CuAu-ordered GaAlAs2 [#115], (001) surface | r2SCAN | specific surface energy: 0.95 J m-2
tetragonal TiNi2Cu [#139] | r2SCAN | calculated density: 8.07 g/cm3 | ΔE vs. competing phases: 9 meV per atom | cohesive energy: 4.81 eV atom⁻¹ | electronic DOS g(EF): 0.43 per eV per atom